Simulation summary

hydroxylated m-HfO2(-111) with terminal and bridging OH coverages of 2.3 and 2.3 nm⁻², surface Hf atom (bonded to 6 O, and to O of the adsorbate; 1.6 Å below the adsorbate-free surface's top heavy atom; one of 2 alike) beside the adsorbed product of the step O-Si(OEt)3* + H2O → O-Si(OH)(OEt)2* + EtOH (earlier: Si(OEt)4 binds at O-H and loses OEt as EtOH), coverage 0.76 × 10¹⁴ cm⁻²
functional: r²SCAN ΔSCF on r²SCAN+rVV10 geometries
remark: its lab check passed, but had no case like this; the product may have lower forms; less sure for a transition metal in a compound
Hf 4f7/2 chemical shift referenced to the substrate's own Hf 4f7/2 line: 0.19 eV
Hf 4f7/2 XPS shift due to initial-state effects, measured from the substrate's own peak: 0.05 eV
relaxation contribution to the Hf 4f7/2 chemical shift with respect to the substrate peak: 0.14 eV

adsorbed Bi4 cluster on fully H-capped 4H-SiC(0001) (one Si–H bond per top-layer Si), most stable cluster geometry obtained, surface reaction not included
functional: rev-vdW-DF2
remark: the same calculation in r2SCAN+rVV10 missed its lab check; rests on an intact structure that is metastable against reacting with the surface
energy gain per atom on clustering of isolated adatoms (positive if clustering is favourable): 2.18 eV
dissociation energy for loss of one atom as an isolated adatom: 3.61 eV

wurtzite ZnO (P63mc), In on Zn's site next to N on O's site, charge +1, spin 1/2, about C1 symmetry, nucleus: Zn with 3 O at 1.93 to 1.96 Å and 1 N at 2.12 Å, 2.12 Å from the atom with the most spin
functional: HSE
remark: the isotropic part lacks core polarization
⁶⁷Zn principal hyperfine coupling constant (smallest in magnitude): -7.32 MHz
zinc-67 hyperfine interaction along the principal axis of intermediate coupling strength: -37.8 MHz
principal component of A(⁶⁷Zn) with the largest absolute value: -38.2 MHz

CH_S in free-standing monolayer 1T-PtS2
functional: HSE
remark: a hybrid suits the metal reservoir poorly; not checked against measurements
formation energy when neutral (from graphite, H2 gas and α-S): 3.15 eV

ZrF4(100) in the β phase, ligand transfer F* + AlCl(CH3)2 → CH3* + AlFCl(CH3), which hands CH3 to a top Zr atom (originally bonded to 6 F; already with 1 CH3 in place of as many F), surface unit cell of 1.54 nm²
functional: HSE06-D3(BJ)//r²SCAN+rVV10
remark: r2SCAN+rVV10 missed its lab check on barriers; a barrierless path may exist; a higher saddle may lie on the way; a lower path may exist; the barrier may be largely the molecule's release from another site
intrinsic activation energy (relative to the adsorbed reactant): 1.25 eV
energy of the transition state relative to the isolated reactants: -0.44 eV
energy barrier of the back reaction from the adsorbed products: 0.18 eV

scandium trialuminide (Pm-3m, No. 221), L1₂ structure, superimposed hydrostatic tension of 2 GPa, [111] tension, other stresses relaxed, stress and strain relative to the dilated cell
functional: r²SCAN
ΔV/V0 at 15% tensile strain: 12.1 %
ΔV/V0 at 17.5% tensile strain: 14.2 %
ΔV/V0 at 20% tensile strain: 16.4 %
ΔV/V0 at 22.5% tensile strain: 18.6 %

reaction Rh(EtCp)(cod)* → Rh(cyclo[CCH2CH2CHCHCH2CH2CH])(EtCp)* + H* on Rh(211) precovered with 7.9 NH per nm², 1.78 nm² cell, cod: 1,5-cyclooctadiene
functional: harmonic transition-state theory on RPBE//rev-vdW-DF2
remark: may be too fast, as any rise to the separated fragments isn't counted; the reactant is unbound in this method, so this means little
log10 of the forward rate constant in s⁻¹ at 200 °C: 2.8
log10 of the forward rate constant in s⁻¹ at 300 °C: 4.6
log10 of the forward rate constant in s⁻¹ at 400 °C: 5.8

a-HfO2/a-InGa3Zn2O8 stack, Ga vacancy with added H (charge +1; spin moment 1 μB; 1.4 Å into the amorphous InGa3Zn2O8 from the interface; nearest its centre are In at 0.9 Å, O at 1.3 Å and H at 1.9 Å) in a stack
functional: PBEsol on HSE06 geometries
remark: atoms' shifts narrowly missed their lab check; one small model of the interface; includes a wider rearrangement of the stack; atoms move off their sites; the passivant doesn't stay bonded at the defect
defect-induced initial-state Hf 4f core-level shift for one atom 2.5 Å from the defect center: 0.23 eV
initial-state O 1s core-electron binding energy shift (ΔCEBE) induced by the defect on one atom lying 3.0 Å from its centre, the lower in value of 2 classes at that radius: -0.58 eV
defect-induced chemical shift of the oxygen 1s binding energy (initial state, one atom, higher-valued of 2 environments at 3.0 Å from the defect centre): 3.43 eV
defect-induced initial-state Zn 2p core-level shift for one atom 3.0 Å from the defect center: 0.08 eV
defect-induced initial-state Ga 2p core-level shift for one atom 3.3 Å from the defect center: -0.26 eV
initial-state Zn 2p core-electron binding energy shift (ΔCEBE) induced by the defect on one atom lying 3.4 Å from its centre, the lower in value of 2 classes at that radius: -0.65 eV

amorphous indium gallium zinc oxide with an atomic ratio of In:Ga:Zn = 2:1:2, O atom (bonded to 2 In and 1 Zn at 1.91 to 2.15 Å), pristine structure from quench run 7
functional: LAK on r²SCAN geometries
remark: such values missed their lab check; a learned potential made the glass
¹⁷O quadrupole coupling constant (C_Q): -4.90 MHz

am-Ga2O3, Ga atom (bonded to 4 O; 3.96 Å from the defect) at an O vacancy (charge +2; the missing O was bonded to 3 Ga; nearest metals Ga at 1.7 Å, Ga at 2.0 Å, Ga at 2.8 Å, Ga at 3.3 Å and Ga at 3.3 Å)
functional: LAK on r²SCAN geometries
remark: such values missed their lab check; a learned potential made the glass; includes a lasting rearrangement of the glass; the sign means little, as η is near 1
nuclear quadrupole coupling constant C_Q of ⁷¹Ga: 16.3 MHz

bilayer of GaSe-type Ga2SSe (S-Ga-Ga-Se from the bottom) on GaS in AbbA CaaC stacking, registry given bottom first, anions in caps, strained to a shared lattice constant a
functional: DFT-LDA
remark: not checked against measurements
VB edge position relative to E_vac on the upper side: -5.786 eV
conduction-band minimum (CBM) measured from the upper-surface vacuum level: -3.879 eV

the reaction Ru(CH3)Cp(CO)2* + H* → Ru(CH3)(CO)2* + CpH* on Ru(0001) precovered with 10.1 H per nm², 1.59 nm² cell
functional: rev-vdW-DF2
remark: this method missed its lab check on clean surfaces' barriers; the layer rearranges into a higher form than its reference, and a lower one may exist; the search may have missed a lower arrangement of the layer; the path may rise further; only an estimate, as no saddle converged
Ea relative to separately adsorbed reactants: 2.80 eV

α-cristobalite SiO2(101) slab bearing 4.9 single silanols (≡Si-OH) per square nanometer of surface, band of the O-H stretch of weakly hydrogen-bonded OH bonded to Si (the lower in wavenumber of 2 such; one mode per cell) at the reacting site before the step O-SiMe3* + ZrCl4 → O-ZrCl3* + SiMe3Cl (earlier: SiMe3(NMe2) binds at O-H and loses NMe2 as HNMe2), 1.6 nm² supercell
functional: GGA-PBEsol
remark: such values missed their lab check in r2SCAN+rVV10
ω_harm: 3506 1/cm

the reaction SiHCl3* → SiCl3* + H* on Si-terminated C54-TiSi2(111) precovered with 3.9 (Cp) per nm², 1.82 nm² cell
functional: RPBE//rev-vdW-DF2
remark: the layer has a lower arrangement that the search missed; DFT didn't follow the whole path; the saddle is mainly another motion than the bond's breaking; the reactant is unbound in this method, so this means little
reaction barrier measured from the adsorbed reactant: 2.25 eV

AlOs (Pm-3m, No. 221), free-standing [100] nanowire (d = 0.48 nm), 4-atom Al2Os2 repeat unit
functional: PBEsol + non-self-consistent spin-orbit coupling on rescaled r²SCAN geometries
DOS at EF: 1.90 states/(eV atom)

ruthenium dioxide (P42/mnm, No. 136), migration of the helium interstitial, parallel to [001], where diffusion is fastest
functional: r²SCAN + harmonic transition-state theory
remark: not checked against measurements; run without spin, though r2SCAN would give the crystal moments; rough, as the barrier is comparable to kT
log10 of the diffusion coefficient in m²/s at 100 °C: -8.0
log10 of the diffusion coefficient in m²/s at 400 °C: -7.5
log10 of the diffusion coefficient in m²/s at 800 °C: -7.2
diffusion activation energy Q (from the slope of the Arrhenius plot at 400 °C): 0.08 eV
log₁₀[D₀/(m² s⁻¹)] at 400 °C: -6.8

In-Zn-O in the amorphous phase (In:Zn at. ratio 1:3), Zn atom (with a share of the trapped electrons; neighbours O at 1.94 and 2.10 Å; H at 1.89 Å; nearest metal Zn at 2.47 Å; 1.53 Å from the defect) at an O vacancy holding one H (charge -1; as H on metal; the missing O was bonded to 1 In and 3 Zn; nearest metals Zn at 1.5 Å, Zn at 1.9 Å, In at 2.2 Å, Zn at 2.7 Å and Zn at 2.9 Å)
functional: r²SCAN
remark: a learned potential made the glass; it may ionize in a larger cell; metals trap two of the electrons, and in HSE06 such forms are almost never as stable as charge +1
excess s-electron population in the atomic sphere over that of the same atom in the absence of the defect: 0.07

SiBCN glass (H atomic fraction 8%, model stoichiometry Si28B24N54C8H10), reaction B-N + CH3OH → B-OCH3 + H-N of one molecule with one B-N bond, at one 1.46 Å bond picked for a low transition state, with the attacked B bonded to 2 N and 1 C, and the leaving N to 1 B and 2 Si at angles of 109° and 114° to the bond, with the molecule beside it, before it reacts
functional: r²SCAN+rVV10
remark: the glass is a bond-switching model
q_Bader(attacked B): 2.15 e
Bader charge q(N) of the leaving atom: -2.31 e
atoms-in-molecules (AIM) net charge of the molecule's oxygen: -1.24 e
Bader charge of the transferred hydrogen: 0.65 e

In-Ga-O in the amorphous phase (In:Ga at. ratio 1:2), O atom (bonded to 3 Ga at 1.87 Å), pristine structure from quench run 7
functional: LAK on r²SCAN geometries
remark: such values missed their lab check; a learned potential made the glass
¹⁷O quadrupole coupling constant (C_Q): 5.96 MHz

polar orthorhombic (Pca21) HfO2 with Al on 12.5% of the cation sites and compensating vacancies on 3.12% of the O sites, clamped to the polar phase's (111) plane at -2% biaxial strain, in its own lowest orientation, one quasi-random Hf28Al4O62 cell
functional: r²SCAN
remark: not checked against measurements
shortest lattice parameter of the pseudocubic cell: 4.947 Å
second-longest pseudocubic lattice parameter: 5.012 Å
largest of the three pseudocubic cell lengths: 5.228 Å

β-Si3N4(0001) with 6.0 NH2 and 6.0 NH per nm², reaction N-Ta(NtBu)(NEt2)2* + N2H4 → N-Ta(NtBu)(NEt2)(NHNH2)* + HNEt2 (co-reactant's ligand exchange; following N-H* + Ta(NtBu)(NEt2)3 → N-Ta(NtBu)(NEt2)2* + HNEt2; the grafted Ta is bonded to one NH of the surface), 1.50 nm² cell
functional: HSE06-D3(BJ)//r²SCAN+rVV10
remark: r2SCAN+rVV10 missed its lab check on barriers; a higher saddle may lie on the way
Ea (from the adsorbed state): 1.06 eV
ΔE‡ relative to separated reactants: 0.57 eV
back-reaction barrier from the surface-bound products: 0.47 eV

w-aluminum nitride, calcium on the aluminum site adjacent to carbon on the nitrogen site, ground-state configuration in each charge state
functional: r²SCAN
remark: not checked against measurements
relaxation volume in charge state 0: 14.6 Å3
slope of the defect formation energy versus biaxial strain in the (001) plane (tensile positive) for charge state 0: -311 meV/%
strain derivative of the defect formation energy for uniaxial stress along [100] (tensile strain positive), charge state 0, minimum over defect orientations: -143 meV/%
maximum ∂E_form/∂ε over orientations, uniaxial tension along [100] with lateral relaxation, charge state 0: -95 meV/%

SiO2 on Si0.5Ge0.5(001) strained to Si, Si dangling bond (backed by two Si and one Ge, a model of the Pb1 centre) near the interface, 1.0 Å into the Si0.5Ge0.5 from interface 1, total charge 0, reaction: Si• + HF → Si-F + H
functional: r²SCAN
remark: one path at one site in one model; the released atom ends up bonded, not free; not checked against measurements
ΔE_rxn: 0.19 eV

hydroxylated monoclinic ZrO2(-111), with 4.5 bridging OH per nm², band of the Hf-O stretch of O bonded to Hf and three Zr (mixed with the Zr-O stretch of O bonded to Hf and three Zr; Zr-O stretch of O bonded to Hf and Zr; one mode per cell) at the reacting site before the step O-HfCl3* + H2O → O-HfCl2(OH)* + HCl (earlier: HfCl4 binds at O-H and loses Cl as HCl), 1.3 nm² cell
functional: r²SCAN+rVV10
average bond length for the stretching mode: 2.097 Å
Cartesian harmonic force constant k coupling the two atoms along their bond: 6.2 eV/Å²

zircon (ZrSiO4), hydrogen interstitial adjacent to lanthanum on the zirconium site, charge +1, spin 1/2, about C1 symmetry, nucleus: O with 1 Si at 1.60 Å, 1 Zr at 2.19 Å and 1 La at 2.40 Å, 2.6 Å from the atom with the most spin
functional: r²SCAN on HSE06 geometries
remark: this charge is never the stable one; in a test radical the isotropic part was over 25% off the all-electron value
isotropic part of the ¹⁷O hyperfine tensor: -4.94 MHz
electron–nuclear dipolar coupling constant T for ¹⁷O (A∥ = A_iso + 2T): -8.89 MHz

the gas-phase protolysis SiH2ClF + HF → SiH2F2 + HCl
functional: CCSD(T)//ωB97X-D3(BJ)
remark: the same calculation in ωB97M-V missed its lab check on activation energies
enthalpy barrier at 298 K with respect to the free reactants on the singlet potential energy surface: 99.4 kJ mol⁻¹

first intermediate in H3PO4-induced Si–O bond rupture in water for a Si(OH)2F–OSi(OH)3 cluster representing SiO2, 1 further explicit water, etchant at 1 mol/L, associative path; at this point: adduct
functional: ωB97M-V/SMD//B3LYP-D4
bond order (Wiberg) of the Si–O linkage to the departing fragment: 0.67
q_IAO(central Si): 1.94 e
q_IAO(leaving O): -1.02 e

zinc-blende ZnS, sodium on the zinc site adjacent to silver on the zinc site, ground-state configuration in each charge state
functional: HSE
remark: not checked against measurements
transition level ε(-/0) measured from the VBM: 0.85 eV
pressure coefficient of the (0/-1) charge transition level with respect to the valence band edge: -22 meV/GPa
rate of change with pressure of EC − ET for the (0/-1) level: 86 meV/GPa

tungsten (Im-3m, No. 229), substitutional Ar on the W site at the 1/2⟨111⟩ edge dislocation, slip vector 1/2⟨111⟩ on (110), line sense along ⟨112⟩, one defect per 7.7 Å of dislocation length
functional: GGA-PBEsol
remark: the same calculation in r2SCAN missed its lab check
binding energy to the dislocation (positive = attractive): 2.61 eV

additional F atom in a-Ti47N33O20, single periodic cell, energetically preferred site, surrounded by Ti at 1.95 Å, Ti at 2.02 Å, O at 2.51 Å, static energies without ZPE
functional: PBEsol on rescaled r²SCAN geometries
remark: not checked against measurements; a site's energy may be too low, if the glass itself settled; a most stable site has a host atom moved to another place, and a lower one may have been missed; a learned potential made the glass
energy change per atom on dissolving from F2 gas into the most stable site: -4.54 eV

atomic N adsorbed on Mo(321) precovered with 12.6 NH per nm², 1.11 nm² cell
functional: optB88-vdW//rev-vdW-DF2
remark: the same calculation in rev-vdW-DF2 missed its lab check on clean surfaces
energy of formation from NH3(g) and H2(g): -0.53 eV
change in adsorption energy relative to the clean surface (positive = weaker binding): 0.36 eV

amorphous In-Ga oxide (In:Ga = 1:5), O atom (of a hydroxyl; neighbours Ga at 1.93 Å (which has 4 O), Ga at 2.03 Å (5 O), In at 2.46 Å (6 O); H at 0.997 Å; 1.0 Å from the defect) at interstitial H (charge +1; as a hydroxyl; nearest metals Ga at 2.5 Å, In at 2.6 Å, Ga at 2.6 Å, Ga at 2.7 Å and In at 2.8 Å), 1 eV broadening, energy scale calibrated to ZnO's measured peak
functional: r²SCAN with a full core hole
remark: such values missed their lab check; a learned potential made the glass
rising-edge energy at 0.25 Mb in the O K-edge absorption spectrum: 534.13 eV
O K-edge XAS intensity-weighted average energy (IWAE, 528–548 eV): 539.63 eV
energy position of peak 1 of 2 in the O K-edge X-ray absorption near-edge structure: 535.8 eV
photon energy of O K-edge absorption peak 2 of 2: 538.2 eV